Computed values

crystal  symmetry  method  G-modulus [GPa]  Young's modulus E [GPa]
V₂CN  P6₃/mmc  r2SCAN meta-GGA  226  547
Y6Ni23  Fm-3m  r2SCAN meta-GGA  58  153
KCuZrTeSe₂  P2₁/m  r2SCAN meta-GGA  18  46
Be3(PO4)2  R3  r2SCAN meta-GGA  78  191
Zr₅TiMo₁₂O₄₇Se  Cm  r2SCAN+rVV10  20  48
CsSc8ThGe2N6  Pmmn  r2SCAN meta-GGA  48  113
1T-PtTe₂  -  r2SCAN+D4  33  83
Ti₂BN  P6₃/mmc  r2SCAN meta-GGA  166  404
NaLiTlMgSbSe₄  R3m  r2SCAN meta-GGA  18  46
Ta₆Pd₁₆Si₇  Fm3̄m  r2SCAN meta-GGA  73  197
LiBaSrBiSe  P63mc  r2SCAN meta-GGA  25  60
ordered Zr₀.₈Ti₀.₂C  R3̄m  DFT (PBEsol)  170  412
Cs16K2Ti4O17  P-1  r2SCAN meta-GGA  9  23
Mg₃Ga₆Al₄Sn₃P₁₆  P4̄3n  r2SCAN meta-GGA  43  109
LiBaSr₂CuSc₂O₅Te₂  I4̄m2  r2SCAN meta-GGA  52  128
Ti₂Co₉Al  P4/mmm  r2SCAN meta-GGA  70  186
Sr₂MnSi₂O₇  P4̄2₁m  r2SCAN+U  39  101
Pd₃Cu₂Au₄Sn  Pmmm  r2SCAN+rVV10  45  124
Mg₇Cu₈CdP₈  Pm  r2SCAN meta-GGA  50  128
VW₂B₄  Immm  r2SCAN meta-GGA  220  538
Ni3Al2Si  P4/mmm  r2SCAN meta-GGA  76  202
CsKBi₂Nb₂WO₁₂  C2  r2SCAN meta-GGA  20  52
Mg2ScSbN4  P2/c  r2SCAN+rVV10  146  346
LiHg₁₀Zn₆RuO₁₈  P1  r2SCAN meta-GGA  15  40
Ni₇Ga₂O₁₀  P1  r2SCAN+U  102  260
Ta8AsS  C2/m  r2SCAN meta-GGA  74  194
CuCr2O7  C2/c  r2SCAN+U+rVV10  17  43
Rh2(TeO3)3  P63/m  r2SCAN meta-GGA  24  62
Sc₄Mg₁₁Si  P2₁/m  r2SCAN meta-GGA  26  65
LaYCu₆Ga₄Rh₄O₂₄  Fd3̄  r2SCAN meta-GGA  103  268
AsS  Pbcn  r2SCAN+rVV10  16  39
AcAs  Fm3̄m  r2SCAN+rVV10  42  104